1. CdCu2GeSe2Te2 in #1: DFT (r2SCAN) calculated electronic band gap 0.2 eV
2. MoTa3S6Se2 in #44: r2SCAN+D3(BJ) density of states N(E) averaged over approximately EF ± 0.4 eV 0.497 states/eV per atom
3. Au4Ag2Li3 in C2/m: DFT (LDA) calculated electronic band gap 0.0 eV
4. Rb2PoBr6 in #87: hybrid DFT (HSE06) lattice parameter a 7.781 Å, c 11.46 Å
5. ScLa2Ge2 (100) in #127, 7.5 Å thick layer: BEEF-vdW density of states N(E) averaged over approximately EF ± 0.2 eV 1.454 states/eV per atom
6. Ga3In4N7 in #160, neutral copper interstitial, supercell size: 42 atoms, reference: pure elements: r2SCAN+rVV10 defect formation enthalpy ΔHf 3.3 eV
7. FeRh4Si2 in R-3m: PBEsol+DMFT largest paramagnetic-state d-shell local moment at long times 2.798 μB, instantaneous d-shell moment (maximum over sites) 2.954 μB
8. Al5NP3As in Imm2, (010) surface, 5.7 Å film: HSE12 calculated lowest direct band-gap energy E_dir 0.942 eV
9. AuPd3Ca2Si4 in #115, indium at the gold position, site fraction 1/4: DFT (r2SCAN) density of states N(E) averaged over approximately EF ± 0.4 eV 0.419 states/eV per atom
10. Zn4Ag3Pt, (110) surface slab, t ≈ 8 Å, outermost Ag atoms replaced with Au: hybrid DFT (HSE06) (remark: doubtful) density of states N(E) averaged over approximately EF ± 0.2 eV 0.259 states/eV per atom
11. Pt2LuSi2 in #129, yttrium at the lutetium position, site fraction 1/8: hybrid DFT (HSE06) (remark: doubtful: it includes the strain energy of another functional's geometry) energy of substitution -0.4 eV
12. ScYN2 in #164, phosphorus at the nitrogen position (next to 6 Y), site fraction 1/24: DFT (r2SCAN) calculated occupied-unoccupied gap 0.153 eV
13. FeTiO4 in #119, ruthenium at the iron position, site fraction 1/5: DFT (r2SCAN) (remark: doubtful) energy of substitution 0.2 eV
14. Ta3W2Fe in P4/mmm, Al substituting for Fe, 1 in 4: DFT (r2SCAN) density of states N(E) averaged over approximately EF ± 0.4 eV 0.668 states/eV per atom, spin polarisation of the electronic states near the Fermi level 10.27 %, net spin magnetization integrated over the cell 3.241 μB, max. atomic spin moment ms 2.109 μB
15. In3Se4 in #166, sodium at the indium position (6-fold site), site fraction 1/12: r2SCAN+D3(BJ) (remark: doubtful) energy of substitution -1.5 eV
16. Nb2Hf2CN2 (010) in #44, 4.5 Å thick layer: DFT (r2SCAN) γ_surf 1.8 J m-2
17. Ni4Ta5P4 in #2, neutral tantalum vacancy (11-fold site), 26 atoms per supercell: DFT (r2SCAN) density of states N(E) averaged over approximately EF ± 0.4 eV 0.469 states/eV per atom
18. Al4AgCo2 in #166: DFT-PBEsol ΔEf -0.2 eV/atom
19. TiIr8 in I4/mmm, (110) surface, 23.0 Å film: DFT (r2SCAN) γ_surf 2.9 J m-2
20. Sn6PdBa2 (10-10) in #164, 17.8 Å thick layer: DFT (r2SCAN) γ_surf 0.4 J m-2
21. Ni6Sc2Si in #12: DFT-PBEsol (remark: without LO-TO splitting) maximum zone-center phonon frequency (no LO-TO splitting) 479 1/cm
22. ZnBeTe2 (010) in #26, 14.3 Å thick layer: DFT (r2SCAN) calculated electronic band gap 2.2 eV
23. MoMgF5 in #15, neutral magnesium vacancy, supercell size: 28 atoms, reference: pure elements: DFT (r2SCAN) (remark: not the ground state; doubtful) defect formation enthalpy ΔHf 5.6 eV
24. Ag3SbO4 in #218: LAK density of states N(E) averaged over approximately EF ± 0.4 eV 0.374 states/eV per atom